{"formula": "Al4ReNb11", "sg": "P1", "case": "pair arrangement: intermediate", "xc": "PET-OMat-S (machine-learned potential)", "defect pairing energy (negative when pairing is favourable) [eV]": 0.161}
{"formula": "MoHfSi", "sg": "P-62m", "case": "(10-10) facet, film 18.2 angstroms in thickness", "xc": "DFT-HSE06", "near-Fermi-level density of states (DOS, window half-width ≈ 0.2 eV) [states/eV per atom]": 0.615}
{"formula": "Sn4AgCo2", "sg": "R-3m", "case": "(10-11) facet, film 10.7 angstroms in thickness", "xc": "r²SCAN+rVV10", "E_vac − EF [eV]": 4.48}
{"formula": "La5Ru2Au", "sg": "Fmmm", "case": "Ni substituting for Ru, 1 in 8", "xc": "OFR2", "remark": "doubtful: it includes the strain energy of another functional's geometry", "ΔE_sub [eV]": 0.23}
{"formula": "Rb4SSe", "sg": "P4/mmm", "xc": "PET-OMat-S+D3(BJ) (machine-learned potential)", "lowest zone-centre optic mode frequency (negative when imaginary) [1/cm]": 47.53}
{"formula": "Ca2PF", "sg": "Pmmn", "case": "(0 1 0) facet, film 10.6 angstroms in thickness", "xc": "DFT-r2SCAN", "valence band maximum below the vacuum level [eV]": 2.20}
{"formula": "tungsten oxytetrachloride", "sg": "I4", "case": "vanadium dopant on a tungsten site, 1-in-5 replacement", "xc": "DFT-HSE06", "remark": "doubtful: it includes the strain energy of another functional's geometry", "ΔE_sub [eV]": 1.08}
{"formula": "BaSc4Al5", "sg": "P4/mmm", "case": "Ga substituting for Al (site 3 of 3), 1 in 20", "xc": "DFT-r2SCAN", "near-Fermi-level density of states (DOS, window half-width ≈ 0.4 eV) [states/eV per atom]": 0.557}
{"formula": "Sr2AgGe2", "sg": "C2/m", "case": "(001) surface, 9.8 Å film", "xc": "DFT-r2SCAN", "mean NN distance [Å]": 2.899, "geometric slab thickness excluding atomic radii [Å]": 7.980, "smallest interatomic separation [Å]": 2.680}
{"formula": "Al2B2N3As", "sg": "Cm", "case": "(010) surface, 6.6 Å film", "xc": "DFT-HSE06", "calculated bandgap [eV]": 1.66}
{"formula": "Hf2GeN", "sg": "P63/mmc", "case": "(11-20) facet, film 4.8 angstroms in thickness", "xc": "DFT-HSE06", "remark": "doubtful: it includes the strain energy of another functional's geometry", "specific surface energy [J/m^2]": 1.75}
{"formula": "copper germanide", "sg": "Pm-3m", "xc": "DFT-r2SCAN", "a-axis length [Å]": 3.673, "crystal density [g/cc]": 8.819, "mean NN distance [Å]": 2.598, "smallest interatomic separation [Å]": 2.598}
{"formula": "Hg3Cd2STe4", "sg": "Cm", "case": "neutral Cd_Hg defect (site 2 of 3), pure-element reservoirs, 30-atom supercell", "xc": "DFT-r2SCAN", "formation energy [eV]": -0.72}
{"formula": "PtU2C2", "sg": "I4/mmm", "case": "(1 1 0) facet, film 7.4 angstroms in thickness", "xc": "DFT-PBEsol", "E_vac − EF [eV]": 3.03}
{"formula": "Mg2Y3In", "sg": "P-3m1", "case": "(11-20) surface, 10.6 Å film", "xc": "PET-MAD-S 1.6 (machine-learned potential)", "specific surface energy [J/m^2]": 1.03}
{"formula": "Ga2SiSe", "sg": "I-42d", "case": "(110) surface, 10.0 Å film", "xc": "DFT-HSE06", "electron affinity (EA) [eV]": 4.07}
{"formula": "Mn2YSi2", "sg": "I4/mmm", "case": "(1 0 0) facet, film 7.7 angstroms in thickness", "xc": "vdW-DF-C09", "net spin moment [μ_B/atom]": 0.76}
{"formula": "BaKSb", "sg": "P63/mmc", "case": "(11-20) facet, film 11.9 angstroms in thickness", "xc": "DFT (LDA)", "remark": "doubtful: the gap is so narrow that the bands may be crossed or inverted", "calculated bandgap [eV]": 0.10}
{"formula": "Cu3Pt4Cr", "sg": "C2/m", "case": "Ni_Cu defect (next to 4 Cr and 8 Pt), 1-in-12 replacement", "xc": "DFT-HSE06", "near-Fermi-level density of states (DOS, window half-width ≈ 0.4 eV) [states/eV per atom]": 0.349, "total magnetic moment per cell [μ_B]": 15.68, "maximum spin magnetic moment on a single atom [μ_B]": 3.238}
{"formula": "CrRh2", "sg": "P63/mmc", "case": "(0001) surface, 12.7 Å film", "xc": "DFT-r2SCAN", "near-Fermi-level density of states (DOS, window half-width ≈ 0.2 eV) [states/eV per atom]": 0.732}
{"formula": "AlNiCoRu", "sg": "I-4m2", "xc": "DFT-PBEsol", "remark": "without LO-TO splitting", "maximum zone-center phonon frequency (no LO-TO splitting) [1/cm]": 357}
{"formula": "AgP2VS6", "case": "2D form", "xc": "rev-vdW-DF2+SOC", "remark": "not the ground state", "near-Fermi-level density of states (DOS, window half-width ≈ 0.4 eV) [states/eV per atom]": 0.305, "maximum spin magnetic moment on a single atom [μ_B]": 1.285, "maximum absolute site-resolved orbital moment m_orb [μ_B]": 0.021}
{"formula": "D019 Ti3Sn", "sg": "P63/mmc", "case": "Cu substituting for Sn, 1 in 6", "xc": "MS-B86bl", "near-Fermi-level density of states (DOS, window half-width ≈ 0.4 eV) [states/eV per atom]": 1.114}
{"formula": "cobalt sulfarsenide", "sg": "Pmn21", "case": "Cl_S defect, 1-in-8 replacement", "xc": "DFT-r2SCAN", "a-axis length [Å]": 3.470, "cell parameter along the b axis [Å]": 4.637, "c-axis lattice parameter [Å]": 5.562, "average distance from the dopant site to its 4 nearest neighbors [Å]": 2.394, "lattice volume change on a per-atom basis [%]": 1.500}